Computed values

[rev-vdW-DF2] the reaction CH2C(C)CH* + O* → CHC(C)CH* + OH* on Mo(111) (remark: this method missed its lab check): energy barrier measured from the isolated adsorbed reactants = 1.57 eV
[r2SCAN+rVV10//rev-vdW-DF2] Langmuir–Hinshelwood step HBr* + O* → OH* + Br* on Si-terminated Mo5Si3(110) (remark: the same calculation in rev-vdW-DF2 missed its lab check): energy barrier measured from the isolated adsorbed reactants = 0.05 eV
[optB88-vdW//rev-vdW-DF2] reaction TiCpNCl2* + H* → TiCpNCl* + HCl* on N/Ti-terminated TiN(100) (remark: the same calculation in rev-vdW-DF2 missed its lab check; a lower minimum lies just before the saddle; probably too high; only an estimate, as no saddle converged; a reactant or product has no intact minimum): energy barrier measured from the isolated adsorbed reactants = 2.22 eV
[optB88-vdW//rev-vdW-DF2] cyclo[C(CHCH)CHCHCHCH](ads) + O(ads) → cyclo[C(CHC)CHCHCHCH](ads) + OH(ads) on Rh(111) (remark: the same calculation in rev-vdW-DF2 missed its lab check): energy barrier measured from the isolated adsorbed reactants = 1.37 eV
[optB88-vdW//rev-vdW-DF2] reaction of Al(N(CH3)2)3* with TaCl5* to form Al(N(CH3)2)3Cl* and TaCl4* on Al-terminated Al3Ta(110) (remark: the same calculation in rev-vdW-DF2 missed its lab check): energy barrier measured from the isolated adsorbed reactants = 1.11 eV
[r2SCAN+rVV10//rev-vdW-DF2] reaction of adsorbed H2O with adsorbed O to give 2 adsorbed OH on Ru(10-15) (remark: the same calculation in rev-vdW-DF2 missed its lab check; the barrier may be too low, as DFT didn't follow the whole path): energy barrier measured from the isolated adsorbed reactants = 0.53 eV
[r2SCAN+rVV10//rev-vdW-DF2] the reaction Rh(Me-amd)(CO)2* + H* → Rh(CO)2* + HMe-amd* on Al/Rh-terminated RhAl(110), HMe-amd: N,N'-dimethylacetamidine, Me-amd: N,N'-dimethylacetamidinate (remark: the same calculation in rev-vdW-DF2 missed its lab check; the saddle is only one stage's, and another may be higher; DFT didn't follow the whole path): energy barrier measured from the isolated adsorbed reactants = 1.29 eV
[rev-vdW-DF2] reaction acac* + HI* → Hacac* + I* on Ir(111), Hacac: acetylacetone (enol), acac: acetylacetonate (remark: this method missed its lab check; the path may rise further; only an estimate, as no saddle converged): energy barrier measured from the isolated adsorbed reactants = 0.65 eV
[RPBE//rev-vdW-DF2] reaction Co(acac)* + O* → Co(CH3C(O)CHC(CH2)O)* + OH* on Co(0001), acac: acetylacetonate (remark: the barrier may be too low, as DFT didn't follow the whole path): energy barrier measured from the isolated adsorbed reactants = 0.95 eV
[optB88-vdW//rev-vdW-DF2] the reaction CH3N(CH3)CH2C(CH2)O* + O* → CH3N(CH2)CH2C(CH2)O* + OH* on Cu(111) (remark: the same calculation in rev-vdW-DF2 missed its lab check): energy barrier measured from the isolated adsorbed reactants = 1.15 eV
[RPBE//rev-vdW-DF2] reaction of adsorbed MoI4 with adsorbed Si to form adsorbed MoI3 and adsorbed SiI on the Si-terminated (110) facet of Mo3Si (remark: only an estimate, as no saddle converged): energy barrier measured from the isolated adsorbed reactants = 0.46 eV
[optB88-vdW//rev-vdW-DF2] the reaction H2* + Br* → HBr* + H* on Si-terminated TiSi(210) (axes b < c < a) (remark: the same calculation in rev-vdW-DF2 missed its lab check): energy barrier measured from the isolated adsorbed reactants = 1.62 eV
[r2SCAN+rVV10//rev-vdW-DF2] the reaction TiCl4* + SiCl3* → TiCl3* + SiCl4* on Si-terminated C49-TiSi2(021) (axes a < c < b) (remark: the same calculation in rev-vdW-DF2 missed its lab check; the path may rise further; only an estimate, as no saddle converged; further bonds break past the saddle): energy barrier measured from the isolated adsorbed reactants = 0.03 eV
[rev-vdW-DF2] adsorbed SiF + adsorbed H → adsorbed HF + adsorbed Si over W(110) (remark: this method missed its lab check; a lower path, on which other bonds change too, may exist): energy barrier measured from the isolated adsorbed reactants = 2.57 eV
[optB88-vdW//rev-vdW-DF2] IrCl(CO)3* + SiH3* → Ir(CO)3* + SiH3Cl* on the Si-terminated IrSi(011) surface (b < a < c) (remark: the same calculation in rev-vdW-DF2 missed its lab check; only an estimate, as no saddle converged; further bonds break past the saddle): energy barrier measured from the isolated adsorbed reactants = 0.92 eV
[optB88-vdW//rev-vdW-DF2] surface reaction NH3* + I* → NH2* + HI* on the Si-terminated NiSi2(111) surface (remark: the same calculation in rev-vdW-DF2 missed its lab check; a lower minimum lies just before the saddle): energy barrier measured from the isolated adsorbed reactants = 1.08 eV
[rev-vdW-DF2] reaction Al(CH3CH(CH2)CH3)* + H* → Al* + CH3CH(CH3)CH3* on Al-terminated γ-TiAl(110) (remark: this method missed its lab check): energy barrier measured from the isolated adsorbed reactants = 2.19 eV
[r2SCAN+rVV10//rev-vdW-DF2] the reaction Al(CH3)2* + ScCl3* → Al(CH3)2Cl* + ScCl2* on Al/Sc-terminated Al3Sc(111) (remark: the same calculation in rev-vdW-DF2 missed its lab check; the saddle is only one stage's, and another may be higher; DFT didn't follow the whole path): energy barrier measured from the isolated adsorbed reactants = 1.11 eV
[optB88-vdW//rev-vdW-DF2] reaction Ni(tmeda)Cl2* + SiH3* → Ni(tmeda)Cl* + SiH3Cl* on Ni-terminated δ-Ni2Si(100) (axes b < a < c), tmeda: tetramethylethylenediamine (remark: the same calculation in rev-vdW-DF2 missed its lab check): energy barrier measured from the isolated adsorbed reactants = 1.19 eV
[optB88-vdW//rev-vdW-DF2] *Ta(NH2)F2 + *H → *Ta(NH2)F + *HF step over N-terminated ε-phase TaN(10-11) (remark: the same calculation in rev-vdW-DF2 missed its lab check; freeing the products takes more than this barrier; a reactant or product has no intact minimum): energy barrier measured from the isolated adsorbed reactants = 2.76 eV
[optB88-vdW//rev-vdW-DF2] reaction Co(Cp)* + H* → Co* + CpH* on Si-terminated CoSi2(111) (remark: the same calculation in rev-vdW-DF2 missed its lab check; the saddle is only one stage's, and another may be higher; DFT didn't follow the whole path): energy barrier measured from the isolated adsorbed reactants = 1.79 eV